Q: What does PBEsol give for orthorhombic BrClPb(110) surface (#62) (film thickness 7.8 Å)?
A: The E_vac − E_VBM is 6.66 eV.

Q: What does rVV10 give for monoclinic GaN6Sc3Y2(100) surface (#12) (film thickness 20.6 Å)?
A: The E_vac − E_VBM is 3.32 eV.

Q: What does LDA give for monoclinic KPSe5Ti(001) surface (#12) (film thickness 13.1 Å)?
A: The E_vac − E_VBM is 5.64 eV.

Q: What does SG4 give for a nanosheet of monoclinic AuBr4Tl (#12) (number of layers: 3)?
A: The E_vac − E_VBM is 6.46 eV.

Q: What does r2SCAN+D3(BJ) give for a nanosheet of trigonal aluminum selenide (#156) (number of layers: 2) (remark: doubtful)?
A: The E_vac − E_VBM is 6.84 eV.

Q: What does HSE06 give for monoclinic NbO6SnTa(010) surface (#8) (film thickness 5.8 Å)?
A: The E_vac − E_VBM is 7.49 eV.

Q: What does LDA give for monoclinic AlBiCa2O6(010) surface (#14) (film thickness 5.6 Å)?
A: The E_vac − E_VBM is 5.40 eV.

Q: What does rMS-RPBEl give for monoclinic Ba2O6SrW(010) surface (#12) (film thickness 12.0 Å)?
A: The E_vac − E_VBM is 4.67 eV.

Q: What does r2SCAN give for monoclinic Al2GaInP2Sb2(010) surface (#8) (film thickness 8.3 Å)?
A: The E_vac − E_VBM is 4.91 eV.

Q: What does BLYP give for trigonal barium metatantalate(11-20) surface (#162) (film thickness 10.7 Å)?
A: The E_vac − E_VBM is 6.73 eV.

Task: estimate the r2SCAN+D3(BJ)-ATM result for Se_S in a sheet of PSYZn (substitution level 1/8).
Answer: E_vac − E_VBM 6.52 eV

Task: estimate the r2SCAN result for orthorhombic europium(II) hydride(001) surface (#62) (film thickness 3.5 Å).
Answer: E_vac − E_VBM 2.37 eV